Relaxed structures from a DFT study of a recoiling Sb atom in Sb2Te3; tetradymite structure, bonded to 6 Te, 140-atom cell at 0 K, at r2SCAN+rVV10's lattice, away from that neighbour, 3° from pointing at a bonded neighbour, 127° from the c axis, on a line that passes 0.2 Å from the Te atom 3.2 Å ahead

They can include metastable forms, forms that only their symmetry keeps from distorting, and reference structures, such as a clean host or a free molecule. Many lattices were held, and may come from another functional. Learned potentials proposed many of the starting structures, and made any amorphous part.

A supercell after a recoil (56 Sb and 84 Te atoms), relaxed in r2SCAN:
140
Lattice="-10.7144 -8.6604 -10.3616 -6.4286 13.6091 -10.3616 8.5715 -12.3719 -10.3616" pbc="T T T"
Te -6.361 -6.09 -27.487
Te -8.457 -7.368 -24.494
Te -10.601 -3.667 -24.466
Te -6.307 -3.642 -24.473
Te -12.751 0.032 -24.473
Te -6.315 -11.064 -24.425
Te -4.172 -7.341 -24.422
Te -4.375 -14.751 -24.199
Sb -6.201 -1.066 -22.862
Sb -6.326 -8.585 -22.758
Sb -8.44 -4.923 -22.809
Sb -4.161 -4.84 -22.777
Sb -10.612 -1.199 -22.766
Sb -2.007 -1.126 -22.812
Sb -2.032 -8.544 -22.665
Sb -4.264 -12.272 -22.575
Te -10.602 -6.324 -20.93
Te -10.587 1.333 -20.862
Te -6.21 1.369 -20.874
Te -4.235 -17.245 -20.754
Te -8.486 -9.909 -20.833
Te -6.303 -6.118 -20.778
Te -12.688 -2.428 -20.791
Te -8.423 -2.395 -20.758
Te -4.152 -2.369 -20.778
Te 0.128 -2.371 -20.78
Te -14.911 1.33 -20.821
Te -2.049 1.342 -20.755
Te -6.368 -13.588 -20.709
Te -2.065 -13.532 -20.736
Te -4.211 -9.788 -20.7
Te -2.037 -6.049 -20.722
Sb -10.398 -3.841 -19.085
Sb -8.274 0.223 -18.981
Sb -6.33 -11.15 -18.87
Sb -12.727 0.219 -18.871
Sb -10.614 3.887 -18.917
Sb -2.116 -18.419 -18.836
Sb -4.216 -14.773 -18.785
Sb 0.086 -14.789 -18.799
Sb -2.053 -11.048 -18.76
Sb -8.379 -7.433 -18.819
Sb -4.186 -7.327 -18.751
Sb 0.097 -7.338 -18.791
Sb 2.257 -3.656 -18.762
Sb -6.227 -3.646 -18.817
Sb -1.997 -3.623 -18.829
Sb -4.152 0.09 -18.813
Sb 0.026 0.088 -18.814
Sb -14.974 3.827 -18.76
Sb -2.058 3.786 -18.78
Sb -6.309 3.841 -18.748
Te -8.393 -4.966 -17.215
Te -8.411 2.64 -17.174
Te -12.846 2.659 -17.203
Te -10.647 6.252 -17.152
Te -2.043 -16.033 -17.088
Te -4.198 -12.31 -17.089
Te 0.101 -12.322 -17.087
Te -6.31 -8.601 -17.093
Te -2.03 -8.576 -17.064
Te 2.22 -8.621 -17.103
Te 0.128 -4.878 -17.084
Te -4.125 -4.83 -17.072
Te 2.22 -1.157 -17.08
Te -6.339 -1.141 -17.141
Te -2.03 -1.134 -17.087
Te -4.205 2.553 -17.072
Te 0.066 2.559 -17.106
Te -6.379 6.26 -17.06
Te -10.485 -0.166 -16.962
Te -11.448 -2.766 -16.677
Te -2.068 -6.15 -14.172
Te -6.331 -6.093 -14.155
Te 0.127 -2.54 -14.167
Te -1.993 -13.536 -14.135
Te 2.327 -13.45 -14.13
Te -4.176 -9.854 -14.139
Te -8.47 -9.825 -14.15
Te 0.178 -9.818 -14.129
Te 2.271 -6.212 -14.129
Te -10.64 -6.065 -14.118
Te -8.533 -2.361 -14.073
Te -4.207 -2.407 -14.129
Te -6.358 1.305 -14.09
Te -2.062 1.289 -14.132
Te -4.192 4.997 -14.086
Te -10.596 8.744 -14.083
Te -6.299 8.681 -14.076
Te -8.495 5.025 -14.038
Te -10.675 1.406 -13.919
Sb -2.005 -11.077 -12.45
Sb 2.422 -10.722 -12.468
Sb 4.145 -7.754 -12.504
Sb -8.454 -7.319 -12.495
Sb 0.068 -7.32 -12.499
Sb -2.023 -3.678 -12.457
Sb 0.089 0.023 -12.453
Sb -6.285 11.154 -12.45
Sb -6.31 -11.085 -12.442
Sb 6.638 -11.121 -12.382
Sb -4.204 -7.386 -12.43
Sb 2.235 -3.664 -12.411
Sb -10.718 -3.603 -12.357
Sb -6.367 -3.616 -12.436
Sb -8.477 0.083 -12.354
Sb -4.186 0.058 -12.433
Sb -2.028 3.748 -12.39
Sb -6.312 3.785 -12.372
Sb -4.127 7.449 -12.362
Sb -8.431 7.496 -12.325
Te -10.7 -8.534 -10.58
Te -6.367 -8.584 -10.486
Te -2.043 -8.585 -10.463
Te -4.207 -4.916 -10.46
Te 0.084 -4.908 -10.454
Te -2.047 -1.24 -10.473
Te 2.201 -8.545 -10.443
Te -8.493 -4.889 -10.431
Te -6.334 -1.189 -10.427
Te -4.179 2.518 -10.421
Te -8.473 2.556 -10.374
Te -6.306 6.248 -10.399
Sb -6.382 -6.106 -8.518
Sb -2.087 -6.118 -8.492
Sb 0.069 -2.436 -8.478
Sb -2.073 1.169 -8.469
Sb -6.353 1.274 -8.464
Sb -4.223 -2.471 -8.445
Sb 2.22 -6.068 -8.334
Sb -4.169 4.915 -8.336
Te -6.337 -3.681 -6.756
Te -2.065 -3.672 -6.755
Te -4.192 -0.016 -6.781
Te 0.12 0.012 -6.778
Te -4.138 7.508 -6.777
Te 4.362 -7.344 -6.692
Te 2.211 -3.648 -6.717
Te -2.412 3.36 -6.545
Te -2.02 -1.143 -3.779

A supercell after a recoil (56 Sb and 84 Te atoms), relaxed in r2SCAN:
140
Lattice="-10.7144 -8.6604 -10.3616 -6.4286 13.6091 -10.3616 8.5715 -12.3719 -10.3616" pbc="T T T"
Te -6.307 -6.182 -27.41
Te -4.898 -13.802 -24.889
Te -10.585 -3.642 -24.49
Te -6.288 -3.568 -24.473
Te -2.078 -3.571 -24.487
Te -12.734 0.05 -24.49
Te -8.438 -7.347 -24.45
Te -4.2 -7.319 -24.42
Te -6.368 -10.972 -24.324
Sb -8.435 -4.841 -22.786
Sb -4.174 -4.804 -22.773
Sb -10.559 -1.182 -22.794
Sb -6.235 -1.056 -22.778
Sb -2.085 -1.059 -22.795
Sb -2.032 -8.574 -22.725
Sb -6.323 -8.469 -22.682
Sb -4.201 -12.22 -22.603
Te -10.579 -6.152 -20.877
Te -12.739 -2.424 -20.874
Te 0.03 -2.355 -20.854
Te -8.474 -9.842 -20.758
Te -2.046 -6.087 -20.76
Te -6.3 -6.048 -20.751
Te -8.402 -2.369 -20.828
Te -4.171 -2.356 -20.763
Te -14.923 1.29 -20.833
Te -10.574 1.285 -20.767
Te -6.347 -13.609 -20.67
Te -2.076 -13.619 -20.749
Te -4.201 -9.749 -20.674
Te -6.301 1.33 -20.693
Te -2.048 1.357 -20.733
Te -4.228 -17.314 -20.61
Sb 2.137 -3.658 -18.986
Sb -10.558 -3.635 -18.917
Sb -12.755 -0.015 -18.866
Sb -4.202 -14.822 -18.762
Sb 0.104 -14.804 -18.797
Sb -6.317 -11.149 -18.849
Sb -2.064 -11.102 -18.794
Sb -4.209 -7.365 -18.751
Sb 0.066 -7.378 -18.814
Sb -8.425 -7.35 -18.794
Sb -2.061 -3.666 -18.803
Sb -6.307 -3.61 -18.767
Sb -8.444 0.072 -18.828
Sb 0.051 0.063 -18.763
Sb -2.083 -18.495 -18.728
Sb -4.188 0.071 -18.725
Sb -14.854 3.689 -18.668
Sb -10.597 3.71 -18.743
Sb -2.104 3.774 -18.683
Sb -6.414 3.708 -18.626
Te 2.295 -8.61 -17.162
Te -10.666 -1.246 -17.156
Te -2.006 -16.04 -17.056
Te -4.176 -12.303 -17.077
Te 0.116 -12.316 -17.108
Te -6.339 -8.574 -17.089
Te -2.029 -8.607 -17.088
Te -8.484 -4.854 -17.111
Te 0.113 -4.911 -17.142
Te -4.176 -4.836 -17.071
Te -6.343 -1.167 -17.055
Te -2.017 -1.191 -17.054
Te 2.205 -1.247 -17.131
Te -12.791 2.425 -17.048
Te -8.573 2.416 -16.964
Te -4.226 2.485 -16.957
Te 0.102 2.519 -17.03
Te -10.629 6.205 -17.042
Te -6.382 6.246 -17.001
Te -1.987 -13.482 -14.11
Te 2.292 -13.322 -14.07
Te -8.414 -9.885 -14.091
Te -4.139 -9.845 -14.064
Te 0.163 -9.798 -14.054
Te -6.263 -6.174 -14.075
Te -2.048 -6.164 -14.099
Te -8.547 -2.493 -14.059
Te -4.179 -2.467 -14.119
Te 0.146 -2.499 -14.079
Te -6.394 1.229 -14.113
Te -2.036 1.244 -14.134
Te -8.536 5.005 -14.117
Te -4.211 4.973 -14.135
Te -6.367 8.712 -14.144
Te -10.404 -6.329 -13.999
Te 2.277 -6.249 -13.985
Te -10.676 1.326 -14
Sb -4.195 -0.005 -12.45
Sb -6.364 3.718 -12.456
Sb -4.193 7.44 -12.451
Sb -6.277 -11.134 -12.41
Sb -1.987 -11.077 -12.355
Sb -8.294 -7.489 -12.357
Sb 0.05 -7.344 -12.436
Sb -6.304 -3.689 -12.384
Sb -2.016 -3.674 -12.378
Sb -8.51 -0.006 -12.36
Sb 0.126 0.031 -12.411
Sb -2.025 3.71 -12.435
Sb -8.534 7.508 -12.429
Sb -6.306 11.106 -12.412
Sb 2.41 -10.687 -12.307
Sb 4.079 -7.91 -12.273
Sb -4.149 -7.415 -12.321
Sb -10.537 -3.903 -12.295
Sb 2.259 -3.685 -12.309
Sb 6.723 -11.229 -12.235
Te -2.04 -1.241 -10.489
Te -4.201 2.479 -10.529
Te -6.382 6.234 -10.517
Te -10.595 -8.634 -10.443
Te -8.438 -4.946 -10.389
Te -4.193 -4.901 -10.393
Te 0.078 -4.901 -10.352
Te -6.339 -1.205 -10.44
Te -8.489 2.513 -10.441
Te -6.252 -8.676 -10.338
Te -2.061 -8.635 -10.302
Te 2.046 -8.62 -10.138
Sb -2.027 1.258 -8.594
Sb -4.24 4.956 -8.647
Sb -6.336 1.282 -8.451
Sb -6.285 -6.182 -8.372
Sb -2.036 -6.147 -8.393
Sb -4.186 -2.429 -8.43
Sb 0.094 -2.403 -8.442
Sb 2.237 -6.063 -8.299
Te -2.032 3.707 -7.022
Te -4.337 7.455 -7.007
Te -4.156 0.108 -6.791
Te 0.101 0.11 -6.789
Te -6.312 -3.649 -6.731
Te -2.057 -3.621 -6.717
Te 2.231 -3.597 -6.682
Te 4.367 -7.35 -6.636
Te -2.259 4.551 -3.779
Te -2.034 -1.115 -3.724
